Simulation summary

According to HSEsol+SOC, the Hf-Zn compound HfZn3 (P4/mmm) has a N(E) within ~0.2 eV of EF of 0.359 states/eV per atom.

According to LDA, the Mg-Ti-Pd-In compound MgTiPdIn (F-43m) (constrained to the MgScPdIn lattice) has a N(E) within ~0.2 eV of EF of 0.588 states/eV per atom and a mean Fermi velocity ⟨vF⟩ of 3.573 10⁵ m/s.

At the WC level, ordered Mo0.25W0.75 (Immm) shows a N(E) within ~0.2 eV of EF of 0.495 states/eV per atom and a mean Fermi velocity ⟨vF⟩ of 7.191 10⁵ m/s.

At the r²SCAN level, the Ni-Cu-Al compound Ni2CuAl (Fm-3m) shows a N(E) within ~0.2 eV of EF of 0.562 states/eV per atom, a mean Fermi velocity ⟨vF⟩ of 4.788 10⁵ m/s, a direction-averaged ωp of 6.308 eV, a ⟨ρλ⟩ (orientational average) of 7.168 10⁻¹⁶ Ω m² and a total energy with respect to the P4/mmm structure of 24.68 meV per atom.

At the HSE level, A15 V3Ir (under uniaxial strain of +1.5% in the [001] direction) shows a N(E) within ~0.2 eV of EF of 0.341 states/eV per atom, a ΔE vs. the undeformed cell of 4.202 meV per atom and a uniaxial normal stress (compression negative) of 6.764 GPa.

At the rev-vdW-DF2 level, AlB2-type zirconium boride (P6/mmm) (+6.75% shear deformation between [11-20] and [1-100]) shows a N(E) within ~0.2 eV of EF of 0.100 states/eV per atom, a ΔE vs. the undeformed cell of 37.31 meV per atom and a σ_shear of 17.14 GPa.

According to r²SCAN, Ga2NSb (Pmc21) (uniaxial strain ∥ [100]: +2.4%, transverse dimensions constant) has a N(E) within ~0.2 eV of EF of 0.157 states/eV per atom, a ΔE vs. the undeformed cell of 4.321 meV per atom and a uniaxial normal stress (compression negative) of 3.034 GPa.

According to r2SCAN+D3(BJ), TaS2 (R-3m) (-0.8% uniaxial strain along [1-100]) has a N(E) within ~0.2 eV of EF of 0.494 states/eV per atom, a mean Fermi velocity ⟨vF⟩ of 5.378 10⁵ m/s, a ΔE vs. the undeformed cell of 0.607 meV per atom and a uniaxial normal stress (compression negative) of -1.308 GPa.

At the r²SCAN level, HfZrC2 (Pmmn) shows a N(E) within ~0.2 eV of EF of 0.123 states/eV per atom.

At the r²SCAN level, Ca2Sn2SiP (P4mm) shows a N(E) within ~0.2 eV of EF of 0.350 states/eV per atom, a direction-averaged ωp of 3.512 eV, a Drude plasma frequency for light polarized in the basal plane of 3.983 eV, a c-axis Drude plasma frequency of 2.298 eV, a ⟨ρλ⟩ (orientational average) of 25.63 10⁻¹⁶ Ω m² and an in-plane ρλ product of 20.14 10⁻¹⁶ Ω m².

According to vdW-DF3-opt1, the Ti-Cu-Sn compound Ti3Cu4Sn2 (P-62m) has a N(E) within ~0.2 eV of EF of 0.578 states/eV per atom.

At the r²SCAN level, the Ba-Ca-La-Cu compound BaCaLa2Cu (P4/mmm) shows a N(E) within ~0.2 eV of EF of 1.374 states/eV per atom, a direction-averaged ωp of 2.499 eV, a Drude plasma frequency for light polarized in the basal plane of 2.331 eV, a c-axis Drude plasma frequency of 2.806 eV, a ⟨ρλ⟩ (orientational average) of 23.62 10⁻¹⁶ Ω m² and an in-plane ρλ product of 29.25 10⁻¹⁶ Ω m².